Simulation summary

compound & space group & case & method & remark & result \\
\hline
CdCu2Pt4Sc8Zn & P2/m, monoclinic & - & r²SCAN+SOC & - & density of states within about 0.4 eV of the Fermi energy 0.565 states/eV per atom; Sc4Pt2CuZn–Sc4Pt2CuCd mixing energy (R-3m endmembers as reference) 1.227 meV/atom \\
AlAsGaN & P2221, orthorhombic & - & r²SCAN+SOC & - & density of states within about 0.4 eV of the Fermi energy 0.144 states/eV per atom \\
AsCu3S4 & P-43m, cubic & neutral arsenic-on-sulfur antisite (As_S), 32 atoms/cell & HSE06 & doubtful: a missing or small moment may come from starting with too little spin, or none & density of states within about 0.4 eV of the Fermi energy 0.210 states/eV per atom \\
titanium vanadium oxide Ti2VO6 & Pnnm, orthorhombic & - & optB88-vdW & - & density of states within about 0.4 eV of the Fermi energy 0.268 states/eV per atom; spin polarization P close to the Fermi level 87.66 %; largest single-site spin moment (m_max) 0.860 μB \\
tin chromium selenide Sn2Cr3Se8 & C2/m, monoclinic & - & LDA & - & density of states within about 0.4 eV of the Fermi energy 0.470 states/eV per atom; spin polarization P close to the Fermi level 38.81 %; largest single-site spin moment (m_max) 2.970 μB \\
FeAl5 intermetallic & I4/mcm, tetragonal & - & PBEsol & - & density of states within about 0.4 eV of the Fermi energy 0.613 states/eV per atom \\
La2PtCu3Al4 intermetallic & C222, orthorhombic & tin on the aluminum site (Sn_Al) (site 2 of 3), sublattice concentration 1/12 & MS-B86bl & - & density of states within about 0.4 eV of the Fermi energy 0.601 states/eV per atom \\
Mg3Ag4Al intermetallic & I4/mmm, tetragonal & - & mBEEF & - & density of states within about 0.4 eV of the Fermi energy 0.230 states/eV per atom \\
WPd6Zn & P4/mmm & neutral Pd vacancy (next to 8 Pd, 2 W and 2 Zn), 32-atom cell & BLYP & - & density of states within about 0.4 eV of the Fermi energy 0.523 states/eV per atom \\
iridium copper oxide Ir2CuO6 & P42/mnm, tetragonal & - & SOGGA & - & density of states within about 0.4 eV of the Fermi energy 0.673 states/eV per atom \\
titanium tungsten nickel silicide TiWNi2Si2 & P21/m, monoclinic & - & v2-sregTM & - & density of states within about 0.4 eV of the Fermi energy 0.615 states/eV per atom \\
MoFe2Pt3 intermetallic & P4/mmm, tetragonal & - & r2SCAN & - & density of states within about 0.4 eV of the Fermi energy 0.623 states/eV per atom; spin polarization P close to the Fermi level -27.04 %; largest single-site spin moment (m_max) 3.258 μB \\